At the PBE0@PBE level, GaAl2BN4 (P3m1) shows a calculated direct band gap of 5.314 eV. At the GGA-PBE level, Ni2AlFe (P4/mmm) (-1.5% uniaxial strain along [001]) shows an avg. transverse strain εT of 0.688 %. At the GGA-PBEsol level, Mg4SnZnO6 (P2/m) (at 6 GPa) shows an atomic volume of 10 Å³ per atom. According to HSE06, InAlSb2 (indium aluminum antimonide) (P3m1) has a calculated direct band gap of 1.181 eV. At the PET-OMat-S (machine-learned potential) level, AlNbC2 (aluminum niobium carbide) (P6_3mc) shows a ΔEf of 0.1 eV/atom. At the HSE06@PBE level, monoclinic tungsten trioxide (P2_1/c) (under biaxial strain of +1% in the (001) plane) shows a calculated direct band gap of 2.934 eV. Experiment gives unstrained WO3 (P21/c) a smallest direct gap of 3.5 eV (direct optical gap, photoelectrochemical). According to GGA-PBE, an atomically thin sheet of niobium diselenide (NbSe2) (isotropic in-plane strain of +1.2%) has a minimum optical phonon frequency ω_min at the Γ point (imaginary modes negative) of 121.6 1/cm. According to GGA-PBEsol, Sb2GaAs3 (P3m1) has a N(E) within ~0.2 eV of EF of 0.227 states/eV per atom. At the GGA-PBE level, an atomically thin sheet of CdSn5O6 (cadmium tin oxide) (at the lattice parameters of MgSn5O6) (remark: doubtful) shows an EA of 2.8 eV. According to GGA-PBE, LaScAl2O6 (P-3m1) has an atomic volume of 12 Å³ per atom. According to GGA-PBEsol, Pt2GeSi (Pmc21) has an atomic volume of 16 Å³ per atom. At the r2SCAN+D3(BJ) level, Ga4Se3S (P3m1) (remark: doubtful: it includes the strain energy of another functional's geometry) shows a ΔEf of -0.7 eV/atom.